Computed values

| compound | space group | case | theory | remark | result |
|---|---|---|---|---|---|
| HfC | Fm-3m | (111)-oriented surface, 16.1 Å slab, with a stepped cut in a cell of 6.56 × 6.56 Å at 60°, on one of the slab's two faces, for the Hf atom 1.21 Å below the outermost atom | r2SCAN | r2SCAN probably overstates the clean faces' magnetism; may depend on the slab's thickness | Bader effective charge Q 1.38 e; minimum Hf-C distance 2.187 angstrom; local magnetic moment 0.38 μ_B |
| ZnTe | F-43m | (111)-oriented surface, 21.2 Å slab, with a stepped cut in a cell of 8.65 × 8.65 Å at 60°, on one of the slab's two faces, for the outermost Te atom | r2SCAN | may depend on the slab's thickness | Bader effective charge Q -0.47 e; minimum Te-Zn distance 2.582 angstrom |
| CeO2 | Fm-3m | (110)-oriented surface, fluorite-type structure, 15.4 Å slab, with a stepped cut in a cell of 3.85 × 10.88 Å, for the Ce atom 1.87 Å below the outermost atom | r2SCAN | may depend on the slab's thickness | Bader effective charge Q 2.37 e; minimum Ce-O distance 2.285 angstrom |
| ZrN | Fm-3m | (210)-oriented surface, 15.4 Å slab, with a stepped cut in a cell of 4.59 × 10.25 Å, for the outermost N atom | r2SCAN | r2SCAN probably overstates the clean faces' magnetism | Bader effective charge Q -1.85 e; minimum N-Zr distance 2.218 angstrom; local magnetic moment 0.00 μ_B |
| PbTe | Fm-3m | (111) surface, 18.9 Å slab, with a stepped cut in a cell of 4.62 × 8.00 Å, for the Te atom 1.46 Å below the outermost atom | r2SCAN | may depend on the slab's thickness | Bader effective charge Q -0.68 e; minimum Te-Pb distance 2.956 angstrom |
| CoAl | Pm-3m | (211)-oriented surface, 16.1 Å slab, with a stepped cut in a cell of 4.88 × 7.98 Å, for the Al atom 1.03 Å below the outermost atom | r2SCAN | - | Bader effective charge Q 1.60 e; minimum Al-Co distance 2.395 angstrom |
| MgO | Fm-3m | (111)-oriented surface, 17.0 Å slab, with a stepped cut in a cell of 5.93 × 5.93 Å at 60°, on one of the slab's two faces, for the Mg atom 2.16 Å below the outermost atom | r2SCAN | may depend on the slab's thickness | Bader effective charge Q 1.65 e; minimum Mg-O distance 2.025 angstrom |
| PdSi | Pnma | (001)-oriented surface, MnP-type structure, axes b < a < c, 18.4 Å slab, with a stepped cut in a cell of 6.56 × 6.56 Å at 116°, for the Si atom 0.31 Å below the outermost atom | r2SCAN | - | Bader effective charge Q 0.34 e; minimum Si-Si distance 2.348 angstrom |
| VAl3 | I4/mmm | (101) surface, D022 structure, 17.0 Å slab, with a stepped cut in a cell of 4.89 × 7.21 Å at 74°, for the V atom 1.67 Å below the outermost atom | r2SCAN | r2SCAN probably overstates the clean faces' magnetism | Bader effective charge Q 0.05 e; minimum V-Al distance 2.604 angstrom; local magnetic moment 1.03 μ_B |
| BP | F-43m | (111)-oriented surface, 18.3 Å slab, cut between atomic planes 1.96 Å apart, with B outermost on one side and P on the other, reconstructed in a cell of 3.21 × 5.55 Å, on the side cut with B outermost, for the P atom 0.91 Å below the outermost atom | r2SCAN | may depend on the slab's thickness | Bader effective charge Q -0.64 e; minimum P-B distance 1.912 angstrom |
| AlSb | F-43m | (100)-oriented surface, 18.5 Å slab, with a stepped cut in a cell of 6.18 × 6.18 Å, for the Al atom 0.23 Å below the outermost atom | r2SCAN | the clean faces are a reconstruction, which may need heat to form; may depend on the slab's thickness | Bader effective charge Q 1.39 e; minimum Al-Sb distance 2.513 angstrom |
| TiAl3 | I4/mmm | (101)-oriented surface, D022 structure, 17.4 Å slab, with a stepped cut in a cell of 5.06 × 7.40 Å at 73°, for the Al atom 2.44 Å below the outermost atom | r2SCAN | r2SCAN probably overstates the clean faces' magnetism | Bader effective charge Q -0.26 e; minimum Al-Al distance 2.677 angstrom; local magnetic moment 0.00 μ_B |